Computed values

Q: What does DFT-PBEsol give for the (010) surface of delta-RbPbI3 (slab thickness = 4.7 Å)?
A: The average nearest-neighbor distance ⟨d_NN⟩ is 3.106 Å, the distance between the top and bottom atomic planes of the slab is 5.017 Å and the minimum distance between any two atoms is 2.944 Å.

Q: What does PBE+D3(BJ) give for a sheet of SnHgSeTe [R3m] (2 layers)?
A: The average nearest-neighbor distance ⟨d_NN⟩ is 2.785 Å, the separation of the outermost nuclei along the surface normal is 13.12 Å and the avg. interlayer spacing is 7.985 Å.

Q: What does PBE+D3(BJ) give for a free-standing 2D crystal of 1T-NbS2 [No. 164] (layer count 2)?
A: The average nearest-neighbor distance ⟨d_NN⟩ is 2.471 Å, the separation of the outermost nuclei along the surface normal is 8.862 Å and the avg. interlayer spacing is 5.752 Å.

Q: What does DFT-PBEsol give for the (11-20) surface of L11 CuNi [No. 166] (slab thickness = 5.0 Å)?
A: The average nearest-neighbor distance ⟨d_NN⟩ is 2.397 Å, the distance between the top and bottom atomic planes of the slab is 3.660 Å and the minimum distance between any two atoms is 2.372 Å.

Q: What does DFT-PBEsol give for the (010) surface of Bi3SbSe3Te3 [Cm] (8.5 Å film)?
A: The average nearest-neighbor distance ⟨d_NN⟩ is 2.736 Å, the distance between the top and bottom atomic planes of the slab is 9.829 Å and the minimum distance between any two atoms is 2.551 Å.

Task: estimate the DFT-r2SCAN result for the (11-20) surface of rhombohedral ordered Sn0.5Ge0.5S0.5Se0.5 [No. 160] (slab thickness = 4.0 Å).
Answer: average nearest-neighbor distance ⟨d_NN⟩ 2.540 Å, distance between the top and bottom atomic planes of the slab 2.118 Å and minimum distance between any two atoms 2.521 Å

Q: What does DFT-PBE give for the (101) surface of tetragonal CoSn2 [No. 140] (slab thickness = 6.2 Å)?
A: The average nearest-neighbor distance ⟨d_NN⟩ is 2.611 Å, the distance between the top and bottom atomic planes of the slab is 4.789 Å and the minimum distance between any two atoms is 2.561 Å.

Task: estimate the DFT-PBEsol result for the (100) surface of TiTaGe2Si2 [C2] (6.4 Å film).
Answer: average nearest-neighbor distance ⟨d_NN⟩ 2.564 Å, distance between the top and bottom atomic planes of the slab 4.684 Å and minimum distance between any two atoms 2.497 Å

Task: estimate the DFT-PBEsol result for the (110) surface of MgAgAs-type TiPtGe (slab thickness = 6.3 Å).
Answer: average nearest-neighbor distance ⟨d_NN⟩ 2.508 Å, distance between the top and bottom atomic planes of the slab 4.273 Å and minimum distance between any two atoms 2.467 Å

Q: What does DFT-PBEsol give for a (0001) slab of Fe3Sn (thickness of about 8 Å, with substitution of the outermost Sn by Ga)?
A: The average nearest-neighbor distance ⟨d_NN⟩ is 2.478 Å, the separation of the outermost nuclei along the surface normal is 6.425 Å and the minimum distance d_min from a substitution site to any atom in the rest of the slab is 2.669 Å.

Q: What does DFT-PBE give for the (100) surface of orthorhombic ordered In0.4Ga0.6P [No. 44] (slab thickness = 6.0 Å)?
A: The average nearest-neighbor distance ⟨d_NN⟩ is 2.403 Å, the distance between the top and bottom atomic planes of the slab is 4.656 Å and the minimum distance between any two atoms is 2.338 Å.

Q: What does DFT-PBEsol give for the (001) surface of orthorhombic NbIrSi [No. 62] (slab thickness = 3.6 Å)?
A: The average nearest-neighbor distance ⟨d_NN⟩ is 2.438 Å, the distance between the top and bottom atomic planes of the slab is 2.285 Å and the minimum distance between any two atoms is 2.328 Å.

Q: What does DFT-PBE give for the (010) surface of monoclinic ordered In0.8Al0.2P0.8Sb0.2 [No. 8] (slab thickness = 6.3 Å)?
A: The average nearest-neighbor distance ⟨d_NN⟩ is 2.518 Å, the distance between the top and bottom atomic planes of the slab is 5.183 Å and the minimum distance between any two atoms is 2.333 Å.

Task: estimate the DFT-r2SCAN result for the (100) surface of orthorhombic ordered InP0.4Sb0.6 [No. 44] (slab thickness = 8.9 Å).
Answer: average nearest-neighbor distance ⟨d_NN⟩ 2.627 Å, distance between the top and bottom atomic planes of the slab 7.600 Å and minimum distance between any two atoms 2.519 Å

Task: estimate the DFT-PBEsol result for a (001) slab of WMo2 (~13 Å thick ({110} of the parent cubic lattice), outermost Mo replaced by Ru).
Answer: average nearest-neighbor distance ⟨d_NN⟩ 2.609 Å, separation of the outermost nuclei along the surface normal 10.73 Å and minimum distance d_min from a substitution site to any atom in the rest of the slab 2.558 Å

Task: estimate the DFT-PBEsol result for the (110) surface of B2 YCu (slab thickness = 7.3 Å).
Answer: average nearest-neighbor distance ⟨d_NN⟩ 2.880 Å, distance between the top and bottom atomic planes of the slab 4.861 Å and minimum distance between any two atoms 2.789 Å

Q: What does DFT-PBEsol give for a (001) film of Ta3N5 (about 10 Å thick, with V for the outermost Ta)?
A: The average nearest-neighbor distance ⟨d_NN⟩ is 1.906 Å, the separation of the outermost nuclei along the surface normal is 8.665 Å and the minimum distance d_min from a substitution site to any atom in the rest of the slab is 1.666 Å.

Task: estimate the DFT-PBEsol result for the (110) surface of CsCl-type LiAg (slab thickness = 8.8 Å).
Answer: average nearest-neighbor distance ⟨d_NN⟩ 2.678 Å, distance between the top and bottom atomic planes of the slab 7.155 Å and minimum distance between any two atoms 2.633 Å

Task: estimate the DFT (LDA) result for the (110) surface of Nb2Cr2CN [P4mm] (6.4 Å film) (remark: doubtful).
Answer: average nearest-neighbor distance ⟨d_NN⟩ 1.999 Å, distance between the top and bottom atomic planes of the slab 4.648 Å and minimum distance between any two atoms 1.920 Å

Q: What does DFT-PBE give for a (111) slab of W (thickness of about 7 Å, with substitution of the outermost W by Au)?
A: The average nearest-neighbor distance ⟨d_NN⟩ is 2.628 Å, the separation of the outermost nuclei along the surface normal is 6.369 Å and the minimum distance d_min from a substitution site to any atom in the rest of the slab is 2.778 Å.

Task: estimate the DFT-PBEsol result for the (001) surface of gamma-SnF2 [No. 92] (slab thickness = 6.2 Å).
Answer: average nearest-neighbor distance ⟨d_NN⟩ 2.129 Å, distance between the top and bottom atomic planes of the slab 4.309 Å and minimum distance between any two atoms 2.060 Å

Task: estimate the DFT-PBE result for the (0001) surface of hexagonal Pt2Si3 [No. 194] (slab thickness = 18.2 Å).
Answer: average nearest-neighbor distance ⟨d_NN⟩ 2.460 Å, distance between the top and bottom atomic planes of the slab 16.16 Å and minimum distance between any two atoms 2.367 Å

Task: estimate the DFT-PBEsol result for the (111) surface of cubic Nb [No. 229] (slab thickness = 9.4 Å).
Answer: average nearest-neighbor distance ⟨d_NN⟩ 2.678 Å, distance between the top and bottom atomic planes of the slab 7.881 Å and minimum distance between any two atoms 2.560 Å

Task: estimate the DFT-r2SCAN result for the (010) surface of orthorhombic CoNiGe2 [No. 26] (slab thickness = 17.6 Å).
Answer: average nearest-neighbor distance ⟨d_NN⟩ 2.308 Å, distance between the top and bottom atomic planes of the slab 16.33 Å and minimum distance between any two atoms 2.267 Å